Computed values

According to an optimally tuned hybrid (PBE-based, with a spin-orbit correction), SrPbTi₂O₆ (strontium lead titanium oxide) (No. 38) has an offset of the lowest direct gap above the band gap, calculated with the optimally tuned hybrid of 0.00 eV. At the an optimally tuned hybrid (PBE-based, with a spin-orbit correction) level, BaS2 (I4/mcm) shows an offset of the lowest direct gap above the band gap, calculated with the optimally tuned hybrid of 0.34 eV.